{"formula": "Al2O3", "sg": "R-3c, rhombohedral", "case": "(01-12) cleavage through a layer of interstitial H, corundum-type structure, 8.2 H per nm² or 2 per primitive cell of the plane, neutral cell, cut between atomic planes 1.35 Å apart, with O outermost on both sides", "xc": "r²SCAN", "unrelaxed separation energy at an opening displacement of 0.25 Å [J/m²]": 0.478, "unrelaxed separation energy at an opening displacement of 0.39 Å [J/m²]": 0.934, "unrelaxed separation energy at an opening displacement of 0.45 Å [J/m²]": 1.135, "unrelaxed separation energy at an opening displacement of 0.65 Å [J/m²]": 1.764, "unrelaxed separation energy at an opening displacement of 0.9 Å [J/m²]": 2.398, "unrelaxed separation energy at an opening displacement of 1.4 Å [J/m²]": 3.169}
{"formula": "MgF2", "sg": "P42/mnm, tetragonal", "case": "cleavage along the (100) plane, rutile-type structure, cut between atomic planes 0.49 Å apart, with F outermost on both sides", "xc": "r²SCAN", "unrelaxed separation energy at an opening displacement of 1.05 Å [J/m²]": 1.391, "unrelaxed separation energy at an opening displacement of 1.4 Å [J/m²]": 1.713, "unrelaxed separation energy at an opening displacement of 1.9 Å [J/m²]": 1.978, "unrelaxed separation energy at an opening displacement of 2.6 Å [J/m²]": 2.140, "unrelaxed separation energy at an opening displacement of 3.6 Å [J/m²]": 2.209, "unrelaxed cleavage energy at full separation [J/m²]": 2.231}
{"formula": "Cu", "sg": "Fm-3m", "case": "cleavage through a sheet of Pb on Cu sites in the (111) plane, 4.52 Pb per nm² or 1 per 4 primitive cells of the plane, neutral cell, cut between atomic planes 2.06 Å apart", "xc": "r²SCAN", "unrelaxed cleavage energy at full separation [J/m²]": 1.993}
{"formula": "Ge", "sg": "Fd-3m, cubic", "case": "(111) cleavage through a layer of interstitial H, 14.31 H per nm² or 2 per primitive cell of the plane, neutral cell, cut between atomic planes 2.46 Å apart", "xc": "r²SCAN", "remark": "the guests by themselves already part the crystal", "unrelaxed separation energy at an opening displacement of 2.2 Å [J/m²]": -0.002, "unrelaxed cleavage energy at full separation [J/m²]": 0.003}